Calculated properties

Within EV93, the H<sub>i</sub><sup>×</sup> defect in trigonal MnLiCs<sub>2</sub>H<sub>6</sub> (space group P-3) (30-atom cell) is found to have a calculated maximum bandgap in the neighbourhood of the Fermi energy of 0.647 eV and a calculated highest occupied to lowest unoccupied eigenvalue gap of 0.647 eV.
Within DD-r2SCANH, the S<sub>O</sub> defect (site 1 of 3) in monoclinic Cr<sub>2</sub>GaKO<sub>8</sub> (space group C2/m) (1 in 24) is found to have a calculated maximum bandgap in the neighbourhood of the Fermi energy of 3.801 eV and a calculated highest occupied to lowest unoccupied eigenvalue gap of 3.801 eV.
The Ba<sub>La</sub> defect in tetragonal LAO (space group I4/mcm) (25% Ba) was studied in DFT-HSE06, where its calculated maximum bandgap in the neighbourhood of the Fermi energy equals 5.165 eV and its calculated highest occupied to lowest unoccupied eigenvalue gap equals 0.000 eV. Experiment gives undoped LaAlO3 (perovskite) a band gap of 5.6 eV (d-state bandgap).
Within GAM, the Cu<sub>Zn</sub> defect (site 1 of 6) in triclinic GaZn<sub>3</sub>AgS<sub>5</sub> (space group P1) (1 in 12) is found to have a calculated maximum bandgap in the neighbourhood of the Fermi energy of 2.162 eV and a calculated highest occupied to lowest unoccupied eigenvalue gap of 0.000 eV.
Within DFT-HSE06, MoMnF5 (space group C2/c) is found to have a calculated maximum bandgap in the neighbourhood of the Fermi energy of 3.504 eV, a calculated highest occupied to lowest unoccupied eigenvalue gap of 3.504 eV and a max. atomic spin moment m<sub>s</sub> of 4.118 μ_B.
Within DD-r2SCANH, the v<sub>F</sub><sup>×</sup> defect (site 1 of 3) in cryolite (sodium aluminum fluoride) (40-atom cell) is found to have a calculated maximum bandgap in the neighbourhood of the Fermi energy of 7.944 eV, a calculated highest occupied to lowest unoccupied eigenvalue gap of 4.805 eV, a net spin magnetisation per cell of 1 μ_B and a max. atomic spin moment m<sub>s</sub> of 0.058 μ_B.
Within DFT (LDA), the v<sub>Br</sub><sup>×</sup> defect (site 1 of 2) in orthorhombic Cs<sub>4</sub>HBr<sub>3</sub> (space group Cmmm) (32-atom cell) is found to have a calculated maximum bandgap in the neighbourhood of the Fermi energy of 2.224 eV and a calculated highest occupied to lowest unoccupied eigenvalue gap of 0.281 eV.
A neutral Se vacancy (site 1 of 2) in Hg3Zn5S6Se2 (space group P3m1) (48-atom cell) was studied in DFT-HSE06, where its calculated maximum bandgap in the neighbourhood of the Fermi energy equals 1.255 eV and its calculated highest occupied to lowest unoccupied eigenvalue gap equals 1.255 eV.
Within r2SCANh, the Rb<sub>Ba</sub> defect in monoclinic CrAgBaTe<sub>3</sub> (space group P2<sub>1</sub>/m) (1 in 4) (remark: doubtful: the moment doesn't fit the electron count, so bands are partly filled on this k-mesh) is found to have a calculated maximum bandgap in the neighbourhood of the Fermi energy of 0.292 eV, a calculated highest occupied to lowest unoccupied eigenvalue gap of 0.000 eV, a net spin magnetisation per cell of 11.5 μ_B and a max. atomic spin moment m<sub>s</sub> of 3.507 μ_B.
Within DFT-HSE06, the Cd<sub>In</sub> defect in tetragonal Fe<sub>2</sub>CuInSe<sub>4</sub> (space group I-42m) (1 in 4) (remark: doubtful: the run may have ended in a false, metastable or unconverged electronic or spin state) is found to have a calculated maximum bandgap in the neighbourhood of the Fermi energy of 1.558 eV and a calculated highest occupied to lowest unoccupied eigenvalue gap of 0.000 eV.
The In<sub>Ge</sub> defect in chalcopyrite magnesium germanium arsenide (1 in 8) was studied in DFT-HSE06, where its calculated maximum bandgap in the neighbourhood of the Fermi energy equals 1.436 eV and its calculated highest occupied to lowest unoccupied eigenvalue gap equals 0.000 eV.
Within DFT-r2SCAN, Ni substituting for Li in a sheet of LiH2N (25% Ni) (remark: doubtful: the cell isn't fully relaxed) is found to have a calculated maximum bandgap in the neighbourhood of the Fermi energy of 1.546 eV and a calculated highest occupied to lowest unoccupied eigenvalue gap of 0.940 eV.